Calculated properties

| Crystal | Space group | Case | Method | Remark | Result |
|---|---|---|---|---|---|
| 3-atom Ag cluster adsorbed on H-passivated Si(100)-2×1, one H bonded to every dimer atom | - | lowest flat-lying form | r2SCAN+rVV10 | the flat form isn't level | closest Ag···Ag contact within the cluster 2.59 Å; nearest-neighbor distance to a surface H atom 2.13 Å; Bader charge transfer from the cluster to the support (positive when the cluster loses electrons) 0.10 e; net spin magnetization of the cluster by Hirshfeld partitioning 0.2 Bohr magnetons; adhesion energy of the cluster to the support, without cluster relaxation energy (positive = attractive) 2.10 eV |
| gaseous Ru(C4H6)(CO)3 | - | name: (butadiene)tricarbonylruthenium | ωB97M-V without VV10//ωB97X-D3(BJ) | not checked against measurements | isotropic static electronic polarizability 18.6 Å³ |
| zinc blende Al0.67Sc0.33N with Y on 12.5% of the cation sites | - | stress-free, one quasi-random Al26Sc16Y6N48 cell | r2SCAN+rVV10 | not checked against measurements | ΔE vs. wurtzite (B4) 149.5 meV per formula unit |
| a-InGaZnO (In:Ga:Zn = 2:3:1) | - | In atom (neighbours O at 2.13, 2.13, 2.14, 2.17 and 2.19 Å; nearest metal In at 3.22 Å; 4.53 Å from the defect) at an O vacancy (charge +1; the missing O was bonded to 2 Ga and 1 Zn; nearest metals Ga at 1.8 Å, Zn at 2.0 Å, In at 2.5 Å, Ga at 3.0 Å and Zn at 3.2 Å) | DFT-r2SCAN | a learned potential made the glass; it may ionize in a larger cell; this form is never the stable one in HSE06 | s-orbital spin population in the atom's PAW sphere 0.006 electrons; spin-up minus spin-down p occupancy of the atom's PAW sphere 0.002 electrons; on-site d spin population (PAW sphere) 0.001 electrons |
| gaseous GaH2(PH3) | - | name: dihydrido(phosphine)gallium | ωB97M-V//ωB97X-D3(BJ) | - | Ga(4p) character of the hole left by vertical ionisation 56 %; H(1s) character of the hole left by vertical ionisation 15 %; Ga(4s) character of the hole left by vertical ionisation 15 %; hole-orbital weight outside the occupied free-atom shells (vertical ionization) 9 %; RMS radius of the orbital vacated by vertical ionization 1.9 Å |
| W(110) (clean surface) | - | reaction Hf(OtBu)4 → Hf(OtBu)3* + OtBu* (Hf(OtBu)4 = tetrakis(tert-butoxo)hafnium) at a full inhibitor layer of butanethiol (bound by BuSH → C4H9* + S* + ½ H2; 2.7 per nm²), 1.48 nm² cell, gas at 10 Pa | transition-state theory on rev-vdW-DF2//r2SCAN+rVV10 | not checked against measurements; the inhibitors move aside, over an unknown barrier; the product can fall back, so it assumes a further step that takes 1 s; with estimated vibrations | common logarithm of the net per-site reaction rate in s⁻¹ at 150 °C, competition from other reactions ignored -38.5; common logarithm of the net per-site reaction rate in s⁻¹ at 250 °C, competition from other reactions ignored -34.9; common logarithm of the net per-site reaction rate in s⁻¹ at 350 °C, competition from other reactions ignored -32.7 |
| a regular Si-Si bond with added 2 H near the interface of SiO2 on Si(001) (model 2) | - | 1.9 Å into the Si from interface 1 | DFT-HSE06 | one site in one model | total spin moment in charge state +2 0.00 Bohr magnetons |
| ZnInGaO4 | R3m | substitutional nitrogen impurity at the oxygen site, ordered model, (3 Ga + 1 Zn)-coordinated O site, charge -1, no free-carrier scattering, 1e20 defects/cm³, 300 K, relaxation-time approximation | HSE06 (partly with r2SCAN force constants) + T-matrix and Boltzmann transport | the same calculation in r2SCAN missed its lab check on dopants that give free carriers; the defect's scattering is probably a little low; the real, disordered material conducts heat much less well | cut-off frequency below which phonon modes account for 50% of the lattice heat conduction 1.8 THz; phonon mean-free-path threshold below which 50% of heat conduction occurs 170 nm |